Calculated properties

Al (100)/InGaAs2 (112) [zincblende (110)]
functional: r2SCAN+rVV10
remark: this method failed a lab check: work of separation
work of separation: 1.02 J m-2

NdSe (100)/TbTe (100)
functional: r2SCAN+rVV10
work of separation: 1.23 J m-2
shortest nearest-neighbor distance across the interface: 2.84 Å
contact potential: -0.793 eV

Mg2Ge (111)/hexagonal MoTe2 (0001)
functional: r2SCAN+rVV10 with HSE06 band edges
valence band lineup (Mg2Ge measured from MoTe2): 0.790 eV
conduction band lineup (Mg2Ge measured from MoTe2): 0.00280 eV

MgGeP2 (110)/LaSF (001), lattice match 2
functional: r2SCAN+rVV10 with HSE06 band edges
valence band lineup (MgGeP2 measured from LaSF): 1.60 eV
conduction band lineup (MgGeP2 measured from LaSF): 1.33 eV

VN (100)/Au (100)
functional: r2SCAN+rVV10
work of separation: 1.50 J m-2
shortest nearest-neighbor distance across the interface: 2.77 Å
contact potential: -1.37 eV

LaRh2 (110)/MgO (100)
functional: r2SCAN+rVV10
shortest nearest-neighbor distance across the interface: 2.26 Å

SrF2 (110)/BaSnO3 (110), lattice match 2
functional: r2SCAN+rVV10 with HSE06 band edges
valence band lineup (SrF2 measured from BaSnO3): -2.40 eV
conduction band lineup (SrF2 measured from BaSnO3): 4.09 eV

TiTe2 (0001)/ScAuSn (110) interface
functional: r2SCAN+rVV10 with HSE06 band edges
remark: this method failed a lab check: a barrier's change between two metals on one substrate
n-type SBH: 0.122 eV
p-type SBH: 0.0338 eV

MgF2 (110)/BP (110)
functional: r2SCAN+rVV10
work of separation: 0.183 J m-2
shortest nearest-neighbor distance across the interface: 1.59 Å
interfacial dipole energy: -0.722 eV

Ni alloyed with Te (T = 600 K)
functional: r²SCAN
free energy of grain boundary segregation: -0.867 eV
segregation energy at the most favourable site: -1.07 eV
solute misfit volume: 9.11 Å3

RbHoO2 (10-14)/Nb2O5 (111)
functional: r2SCAN+rVV10 with HSE06 band edges
remark: 4f levels left out
valence band lineup (RbHoO2 measured from Nb2O5): 2.06 eV
conduction band lineup (RbHoO2 measured from Nb2O5): 3.02 eV

Ta2Se (001)/CuGaTe2 (110) interface
functional: r2SCAN+rVV10 with HSE06 band edges
remark: this method failed a lab check: a barrier's change between two metals on one substrate
n-type SBH: 0.165 eV
p-type SBH: 1.03 eV